compound & space group & system & method & remark & result \\
\hline
(110) TaWMo₂ surface & Fm-3m & 6.8-Å-thick slab & PBE & - & density of states within about 0.2 eV of the Fermi level 1.108 states/eV per atom \\
SrPtGe₃ & I4mm & - & r²SCAN & - & density of states within about 0.2 eV of the Fermi level 0.307 states/eV per atom \\
Pd₂GeSi & Pmn2₁ & - & WC & - & density of states within about 0.2 eV of the Fermi level 0.241 states/eV per atom \\
(100) WMoSi₄ surface & Cmmm & 9.1-Å-thick slab & PBE & - & density of states within about 0.2 eV of the Fermi level 0.487 states/eV per atom \\
(11-20) ZrWC₂ surface & P-6m2 & 7.7-Å-thick slab & LDA & - & density of states within about 0.2 eV of the Fermi level 0.667 states/eV per atom \\
(111) cobalt surface & Fm-3m & 6.1-Å-thick slab & PBE & - & density of states within about 0.2 eV of the Fermi level 1.266 states/eV per atom; spin polarisation near the Fermi level -77.31 %; largest spin moment on one atom 1.826 μB \\
chromium disilicide & I4/mmm & - & r²SCAN & doubtful & density of states within about 0.2 eV of the Fermi level 0.058 states/eV per atom \\
(11-20) Nb₂CN surface & P-6m2 & 8.9-Å-thick slab & PBEsol & - & density of states within about 0.2 eV of the Fermi level 0.653 states/eV per atom \\